{"compound": "clean RuAl(110)", "system": "surface Al atom (bonded to 6 Ru and Al, and to O of the adsorbate; 0.2 Å above the adsorbate-free surface's top heavy atom) beside reacted RuO4 (split into O2Ru (on Al and Ru) and 2 × O (on Al and Ru)), θ = 1.00 nm⁻²", "method": "r2SCAN+rVV10", "remark": "other products may be lower", "min. Al-Ru bond distance [Å]": 2.50, "longest Al-Ru bond distance [Å]": 2.74, "r(Al-Al) [Å]": 2.99, "distance from surface Al to the bonded O atom of the adsorbate [Å]": 1.86}